First-principles data

Measurements on unstrained Fe3Al (DO3, Fm-3m) find an ordered moment of 2.18 μB (for Fe, 300 K, Fe_II site, spin moment, corrected to perfect atomic order). When D03 Fe$_3$Al (+1% equibiaxial strain in (111)) is calculated with SCAN+rVV10, the density of electronic states g(E) within roughly 0.2 eV on either side of the Fermi level is 0.940 states/eV per atom, the ⟨v$_F$⟩ is 2.923 10⁵ m/s, the spin polarisation in the vicinity of the Fermi level is -62.76 % and the largest on-site spin moment is 2.572 μB.

As measured, Mg2GeO4 (spinel, Fd-3m) has an optical gap of 5.1 eV (film, spectroscopic ellipsometry). When Mg$_2$GeO$_4$ in I-42d (+3% equibiaxial strain in (001)) is calculated with DD-r²SCANH, the calculated smallest direct gap is 6.870 eV.

We ran EAM (force field) on TiPt$_8$ in I4/mmm (+1% [001] uniaxial strain, lateral dimensions fixed) and found that its strain energy is 1.459 meV atom⁻¹ and its uniaxial tensile stress (negative in compression) is 2.962 GPa.

We ran MACE-MPA-0 (machine-learned potential) on Sc$_4$AlN$_5$ in I4/m and found that its Voigt–Reuss–Hill shear modulus is 150.4 GPa, its Hill Young's modulus E$_H$ is 365.6 GPa, its C$_{11}$ is 405.4 GPa, its C$_{12}$ is 121.8 GPa, its C$_{13}$ is 122.8 GPa and its C$_{33}$ is 380.1 GPa.